Calculated properties

compound, space group, functional, result
orthorhombic Pt3In2Ge, Cmcm, r²SCAN, average QTAIM charge of Pt -0.80 e; average QTAIM charge of In 0.88 e; average QTAIM charge of Ge 0.65 e
orthorhombic Sc14HfTi, Amm2, r²SCAN, average QTAIM charge of Hf -3.15 e; average QTAIM charge of Ti -1.69 e
monoclinic ZrMo2Mn9, Cm, r²SCAN, average QTAIM charge of Zr 1.46 e; average QTAIM charge of Mo 0.14 e; average QTAIM charge of Mn -0.19 e
GdMoO5, P21/c, r²SCAN, average QTAIM charge of Gd 2.26 e; average QTAIM charge of Mo 2.76 e; average QTAIM charge of O -1.00 e
orthorhombic ScTiNi2H6, Amm2, r²SCAN, average QTAIM charge of Sc 1.71 e; average QTAIM charge of Ti 1.62 e; average QTAIM charge of Ni -0.21 e; average QTAIM charge of H -0.48 e
orthorhombic Sr2Rh2Ga, Immm, r²SCAN, average QTAIM charge of Sr 1.26 e; average QTAIM charge of Rh -1.25 e; average QTAIM charge of Ga -0.02 e
K3Mg2CoF9, P-3m1, r²SCAN+U, average QTAIM charge of K 0.89 e; average QTAIM charge of Mg 1.79 e; average QTAIM charge of Co 1.54 e; average QTAIM charge of F -0.87 e
C6H5Cl2NO, P21/c, r²SCAN+rVV10, average QTAIM charge of C 0.40 e; average QTAIM charge of H 0.23 e; average QTAIM charge of O -1.17 e; average QTAIM charge of N -1.37 e; average QTAIM charge of Cl -0.51 e
Sc3Co2Ag, P4/mmm, r²SCAN, average QTAIM charge of Sc 1.44 e; average QTAIM charge of Co -1.57 e; average QTAIM charge of Ag -1.19 e
rhombohedral Ti3IrSe8, R-3m, r²SCAN+rVV10, average QTAIM charge of Ti 1.69 e; average QTAIM charge of Ir 0.23 e; average QTAIM charge of Se -0.66 e
triclinic C23H16S, P-1, r²SCAN+rVV10, average QTAIM charge of C -0.04 e; average QTAIM charge of H 0.05 e; average QTAIM charge of S 0.19 e
tetragonal LaScIn6, P4/mmm, r²SCAN, average QTAIM charge of La 1.21 e; average QTAIM charge of Sc 1.37 e; average QTAIM charge of In -0.43 e
orthorhombic BiO(IO3) (bismuthyl iodate), Pca2_1, r²SCAN+rVV10, average QTAIM charge of Bi 2.03 e; average QTAIM charge of I 2.73 e; average QTAIM charge of O -1.19 e
Y2Ir4ZnSn3, P-4m2, r²SCAN, average QTAIM charge of Y 1.85 e; average QTAIM charge of Ir -1.35 e; average QTAIM charge of Zn 0.32 e; average QTAIM charge of Sn 0.47 e
triclinic Na4MnO4, P-1, r²SCAN+U, average QTAIM charge of Na 0.86 e; average QTAIM charge of Mn 1.80 e; average QTAIM charge of O -1.31 e
Li3FeHP2O8, P-1, r²SCAN+U, average QTAIM charge of Li 0.91 e; average QTAIM charge of Fe 1.54 e; average QTAIM charge of H 0.65 e; average QTAIM charge of P 3.87 e; average QTAIM charge of O -1.58 e